First-principles data

TaAl<sub>3</sub> (tantalum trialuminide), (100) slab, ~8 Å thick, outermost Al replaced by Cu / DFT (PBEsol) / N(E) within ~0.2 eV of E<sub>F</sub>: 0.941 states/eV per atom
BaSrRh4Ge4 (C2/m), (010) surface, 4.2 Å film / DFT (PBE) / N(E) within ~0.2 eV of E<sub>F</sub>: 0.683 states/eV per atom